Calculated properties

With ωB97M-V/SMD//B3LYP-D4, we obtain for the intermediate in the aqueous cleavage of the Mo-O bond of MoO2(OH)-OMoO2OH (a cluster model of MoO3) by HF2⁻ with NH4⁺ (3 further explicit waters, etchant at 1 mol/L, its parts already together, a path on which the metal first binds the new group; at this point: with the bond whole and a new group other than water on the metal) a Mo-F WBO (newly formed bond) of 0.56.